Simulation summary

Formula & Case & Functional & Remark & Isotropic hyperfine coupling constant of ¹⁷⁷Hf [MHz] & Axial part (A∥ − A$_{iso}$)/2 of the ¹⁷⁷Hf hyperfine tensor [MHz] \\
\hline
monoclinic HfO$_2$ & fluorine-zirconium pair (FO–ZrHf), charge 0, spin 1/2, on the O site with 3 Hf at a mean 2.08 Å, about C1 symmetry, nucleus: Hf with 7 O at 2.06 to 2.24 Å, 3.36 Å from the atom with the most spin & HSE & hardly checked against measurements for such a metal; the isotropic part lacks core polarization & -8.57 & 2.03 \\